Computed values

At the ωB97M-V/SMD//B3LYP-D4 with no outer waters and a literature proton hydration energy level, [Co(C<sub>3</sub>H<sub>3</sub>O<sub>4</sub>)(H<sub>2</sub>O)<sub>5</sub>]⁺ = [Co(C<sub>3</sub>H<sub>2</sub>O<sub>4</sub>)(H<sub>2</sub>O)<sub>4</sub>] + H<sub>2</sub>O + H⁺ (aqueous) (ligand, in any protonation state: malonate) (remark: this method missed its lab check; the method's mean absolute error on like measurements is 4.1 log units) shows a negative base-10 logarithm of the acid dissociation constant at 25 °C of 0.9 and a Δ<sub>r</sub>G° at 25 °C of 4.9 kJ/mol.
According to RPBE//rev-vdW-DF2, the reaction Co(Me-amd)2(g) + AlI3(g) → CoAl(s) + 2 CH3CN(g) + 2 HCN(g) + H2(g) + 3/2 I2(g) + 2 CH4(g) (Me-amd: N,N'-dimethylacetamidinate) (remark: this method missed its lab check, putting depositions too far uphill) has a reaction energy (electronic) of 2.80 eV, a free energy of reaction, ΔG<sub>r</sub>, at 200 °C and a partial pressure of 1 bar for each gas of -2.04 eV, a free energy of reaction, ΔG<sub>r</sub>, at 300 °C and a partial pressure of 1 bar for each gas of -2.91 eV and a free energy of reaction, ΔG<sub>r</sub>, at 400 °C and a partial pressure of 1 bar for each gas of -3.77 eV.
According to r2SCAN + T-matrix and Boltzmann transport, a Li substitutional on Al (Li<sub>Al</sub>) in zinc blende AlAs (space group F-43m) (defect charge -2, carrier-phonon scattering not included) (remark: this method missed its lab check on dopants that give free carriers; the defect's scattering is probably a little low; the change in the bonds probably reaches beyond the atoms calculated) has a lattice contribution to the thermal conductivity at room temperature with 1 × 10¹⁷ defects per cm³ of 100 W/m-K, a lattice thermal conductivity at room temperature for a defect concentration of 1 × 10¹⁸ cm⁻³ of 97.7 W/m-K, a lattice thermal conductivity (LTC) with 1 × 10^19 defects/cm^3 at room temperature of 79.8 W/m-K, a κ<sub>ph</sub> (T = 300 K, N<sub>def</sub> = 1 × 10²⁰ cm⁻³) of 39.5 W/m-K and a phonon thermal conductivity at room temperature and a defect density of 1 × 10²¹ cm⁻³ of 14.9 W/m-K.
At the PBE0-D3(BJ)/SMD//B3LYP-D4 with no outer waters and a literature proton hydration energy level, the acid dissociation [In(SO<sub>4</sub>)(H<sub>2</sub>O)<sub>5</sub>]⁺ ⇌ [In(SO<sub>4</sub>)(OH)(H<sub>2</sub>O)<sub>4</sub>] + H⁺ in water (ligand, in any protonation state: sulfate) (remark: the same calculation in ωB97M-V/SMD missed its lab check; the method's mean absolute error on like measurements is 4.1 log units) shows a negative base-10 logarithm of the acid dissociation constant at 25 °C of 2.8.